First-principles data

Q: What does DFT (r2SCAN) give for ZnCuBa2 (P6_3/mmc, no. 194)?
A: The volume is 38 Å³ per atom.